Crystal	Symmetry	Method	Formation energy per atom [eV atom⁻¹]
BaCoGa6	P4/mmm	HSE06	-0.26